crystal  symmetry  system  functional  remark  result
ZrTa<sub>2</sub>C<sub>3</sub>  P-3m1, trigonal  -  revPBE  -  D(E) averaged from about 0.4 eV below to about 0.4 eV above E<sub>F</sub> 0.292 states/eV per atom
ZrNbRu2Si2  Pm  +1% biaxial strain in the (010) plane  PBEsol  -  D(E) averaged from about 0.4 eV below to about 0.4 eV above E<sub>F</sub> 0.665 states/eV per atom; strain energy E<sub>s</sub> 2.487 meV per atom; half-trace of the in-plane stress tensor (compression negative) 2.443 GPa
pyrite-type palladium diselenide  -  (111) in-plane biaxial strain of +1.6%  PBE  -  D(E) averaged from about 0.4 eV below to about 0.4 eV above E<sub>F</sub> 0.572 states/eV per atom; strain energy E<sub>s</sub> 3.119 meV per atom; half-trace of the in-plane stress tensor (compression negative) 1.647 GPa
NbMoS<sub>4</sub>  P-3m1, trigonal  (0001) in-plane biaxial strain of -1.6%  r2SCAN+rVV10  doubtful: the average over energy may be far from the value at the Fermi level itself, and can even change the other way  D(E) averaged from about 0.4 eV below to about 0.4 eV above E<sub>F</sub> 0.334 states/eV per atom
W<sub>3</sub>MoS<sub>2</sub>Te<sub>6</sub>  Pm, monoclinic  (001) in-plane biaxial strain of +1%  PBEsol  -  D(E) averaged from about 0.4 eV below to about 0.4 eV above E<sub>F</sub> 0.327 states/eV per atom
HfTa2NbN4  P-6m2  P-6m2 order with 40% unlike pairs  r2SCAN  -  D(E) averaged from about 0.4 eV below to about 0.4 eV above E<sub>F</sub> 0.220 states/eV per atom
Co<sub>2</sub>Al<sub>5</sub>  P6<sub>3</sub>/mmc, hexagonal  -  r2SCAN  -  D(E) averaged from about 0.4 eV below to about 0.4 eV above E<sub>F</sub> 0.256 states/eV per atom
Hf2ZrNb3N6  P3m1  -  WC  -  D(E) averaged from about 0.4 eV below to about 0.4 eV above E<sub>F</sub> 0.374 states/eV per atom
vanadium pentoxide  Pmm2, orthorhombic  -  PBEsol  -  D(E) averaged from about 0.4 eV below to about 0.4 eV above E<sub>F</sub> 0.168 states/eV per atom
PtCo<sub>7</sub>Ge<sub>7</sub>Si  Cm, monoclinic  -  r2SCAN+rVV10  -  D(E) averaged from about 0.4 eV below to about 0.4 eV above E<sub>F</sub> 0.502 states/eV per atom
Ti7NiSi8  Pm  +2.4% biaxial strain in the (001) plane, other dimensions held  PBEsol  -  D(E) averaged from about 0.4 eV below to about 0.4 eV above E<sub>F</sub> 0.628 states/eV per atom; strain energy E<sub>s</sub> 16.53 meV per atom; half-trace of the in-plane stress tensor (compression negative) 7.481 GPa
CrGa4  Im-3m  -  r2SCAN  -  D(E) averaged from about 0.4 eV below to about 0.4 eV above E<sub>F</sub> 0.125 states/eV per atom
NaMo<sub>2</sub>O<sub>4</sub>  Fd-3m, cubic  -  SCAN  not the ground state  D(E) averaged from about 0.4 eV below to about 0.4 eV above E<sub>F</sub> 0.539 states/eV per atom; spin polarisation in the vicinity of the Fermi level 86.25 %; largest local spin magnetic moment μ<sub>spin</sub> 2.159 Bohr magnetons
La<sub>2</sub>NiAl<sub>8</sub>  P4/mmm, tetragonal  -  PBEsol  -  D(E) averaged from about 0.4 eV below to about 0.4 eV above E<sub>F</sub> 0.398 states/eV per atom
HfTaSi<sub>4</sub>  Pmma, orthorhombic  -  LDA  -  D(E) averaged from about 0.4 eV below to about 0.4 eV above E<sub>F</sub> 0.378 states/eV per atom
V<sub>5</sub>B<sub>2</sub>Si T2 phase  -  uniaxially strained by +2% along [110]  PBE  -  D(E) averaged from about 0.4 eV below to about 0.4 eV above E<sub>F</sub> 0.466 states/eV per atom; strain energy E<sub>s</sub> 5.420 meV per atom; σ (uniaxial, tension positive) 7.605 GPa